Simulation summary

ordered W$_{0.5}$Mo$_{0.5}$GeSi (C2/m, no. 12), (100) facet, 4.0 Å film | BLYP | average DOS within approximately ±0.2 eV of the Fermi level: 1.064 states/eV per atom
WTaS$_{4}$ (Cm, no. 8) | optB86b-vdW | average DOS within approximately ±0.2 eV of the Fermi level: 0.416 states/eV per atom
CoPt, (001) film, about 9 Å thick ({311} on the underlying cubic axes), with Ir for the outermost Pt | r²SCAN | average DOS within approximately ±0.2 eV of the Fermi level: 0.922 states/eV per atom | near-E$_{F}$ spin polarization: -50.86 % | largest on-site spin moment: 2.146 Bohr magnetons
Ag$_{2}$Y$_{3}$, (100) film, about 8 Å thick, with Au for the outermost Ag | LDA | average DOS within approximately ±0.2 eV of the Fermi level: 1.334 states/eV per atom